{"compound": "W(110) on HfO2(001) (baddeleyite structure)", "method": "r2SCAN+rVV10 with HSE06 band edges", "E_c − E_F at the interface [eV]": 1.53}
{"compound": "HfSiO4(101)/tetragonal HfO2(100)", "method": "r2SCAN+rVV10", "work of separation W_sep [J/m²]": 2.47, "shortest interatomic distance across the interface [Å]": 2.03, "interfacial dipole [eV]": 0.36}
{"compound": "cubic C(111) grown on KAs(001)", "method": "r2SCAN+rVV10 with HSE06 band edges", "valence band discontinuity ΔE_v (positive if higher in the film) [eV]": -1.35, "conduction band discontinuity ΔE_c (positive if higher in the film) [eV]": 2.61}
{"compound": "Sr2Ru3O10(100)/SrBi2Ta2O9(110)", "method": "r2SCAN+rVV10", "remark": "this method failed a lab check: work of separation", "work of separation W_sep [J/m²]": 1.14}
{"compound": "LaSn3(110)/TiIr3(110)", "method": "r2SCAN+rVV10", "work of separation W_sep [J/m²]": 3.41, "shortest interatomic distance across the interface [Å]": 2.59, "Φ(film) − Φ(substrate) [eV]": -0.60}
{"compound": "Ta2C(0001)/InSb(111)A", "method": "r2SCAN+rVV10", "shortest interatomic distance across the interface [Å]": 2.77, "interfacial dipole [eV]": 0.73}
{"compound": "AlSb(110) grown on InAs(110)", "method": "r2SCAN+rVV10 with HSE06 band edges", "remark": "this method missed its lab check", "conduction band discontinuity ΔE_c (positive if higher in the film) [eV]": 1.45, "experiment": "the interface of AlSb with InAs: conduction band offset 1.3 eV (AlSb's edge is the higher)"}
{"compound": "ZnSnSb2(110) grown on GaSb(110)", "method": "r2SCAN+rVV10 with dielectric-dependent hybrid r2SCAN band edges", "remark": "not checked against measurements", "valence band discontinuity ΔE_v (positive if higher in the film) [eV]": 0.07, "conduction band discontinuity ΔE_c (positive if higher in the film) [eV]": -0.19}
{"compound": "Ba(110) in contact with LaScO3(100)", "method": "r2SCAN+rVV10", "equilibrium interface separation d_eq [Å]": 2.46}
{"compound": "largely disordered AlZn on amorphous HfO2 with 2 O/nm² between them", "method": "r2SCAN", "remark": "a learned potential made the glass; this method failed its lab check", "Φ_m,eff [eV]": 3.642}
{"compound": "β-Al1.25In0.25Ga0.5O3/β-Ga1.25Al0.75O3, (010) orientation, at the in-plane lattice constant of β-Ga1.25Al0.75O3", "method": "a dielectric-dependent hybrid with spin–orbit coupling", "conduction band discontinuity ΔE_c (positive if higher in the second layer) [eV]": 0.068, "calculated band gap E_g of the first layer [eV]": 6.064, "calculated band gap E_g of the second layer [eV]": 5.973}
{"compound": "HgCdO2(100) grown on BeS(110)", "method": "r2SCAN+rVV10 with HSE06 band edges", "valence band discontinuity ΔE_v (positive if higher in the film) [eV]": -0.18, "conduction band discontinuity ΔE_c (positive if higher in the film) [eV]": -2.40}
{"compound": "Si0.9Al0.1O0.43N1.01 deposited on GaN", "method": "dielectric-dependent PBE0", "remark": "a learned potential made the glass", "calculated energy gap of the insulator [eV]": 5.530}
{"compound": "ZnSe2(110) covered by ZrB2(10-11)", "method": "r2SCAN+rVV10 with HSE06 band edges", "remark": "this method failed a lab check: a barrier's change between two metals on one substrate", "E_c − E_F at the interface [eV]": 1.12, "E_F − E_v at the interface [eV]": 0.53}
{"compound": "Fm-3m PbSe(111) on R-3m NaHoS2(0001)", "method": "r2SCAN+rVV10", "work of separation W_sep [J/m²]": 0.76, "shortest interatomic distance across the interface [Å]": 2.74, "interfacial dipole [eV]": 1.95}
{"compound": "amorphous HfO2 on monolayer WS2", "method": "r2SCAN", "remark": "a learned potential made the glass; this method failed its lab check", "ρ (insulator) [g/cm³]": 8.912, "high-frequency dielectric constant of the insulator": 4.128}
{"compound": "Y3Si gate electrode on HfO2", "method": "r2SCAN", "remark": "a learned potential made the glass", "metal work function after separation from the dielectric [eV]": 3.011}
{"compound": "Cmcm ZrSi(010) on Ia-3 Mg3P2(100)", "method": "r2SCAN+rVV10 with HSE06 band edges", "remark": "this method failed a lab check: a barrier's change between two metals on one substrate", "E_c − E_F at the interface [eV]": 0.72, "E_F − E_v at the interface [eV]": 1.52}
{"compound": "Pd(001) in contact with ZnO(11−20)", "method": "r2SCAN+rVV10", "equilibrium interface separation d_eq [Å]": 1.91}
{"compound": "CoAl(110) in contact with SrO(001)", "method": "r2SCAN+rVV10 with HSE06 band edges", "E_c − E_F at the interface [eV]": 3.06}
{"compound": "P-31m Ta2N(10-10) on P21/m ZrSe3(001)", "method": "r2SCAN+rVV10", "shortest interatomic distance across the interface [Å]": 2.51, "interfacial dipole [eV]": -0.57}
{"compound": "NbRh on β-Ga2O3(-201)", "method": "r2SCAN", "interface energy E_int [J/m²]": 0.46}
{"compound": "Al(100)/tetragonal HfO2(001)", "method": "r2SCAN+rVV10", "remark": "this method failed a lab check: work of separation", "work of separation W_sep [J/m²]": 1.08}
{"compound": "Al0.5625Ga0.4375As0.125P0.875/In0.0625Ga0.9375As0.3125P0.6875 on Al0.6875Ga0.3125P(110)", "method": "HSE06 with spin–orbit coupling", "conduction band discontinuity ΔE_c (positive if higher in the second layer) [eV]": 0.240, "valence band discontinuity ΔE_v (positive if higher in the first layer) [eV]": -0.522, "calculated band gap E_g of the first layer [eV]": 2.115, "calculated band gap E_g of the second layer [eV]": 1.833}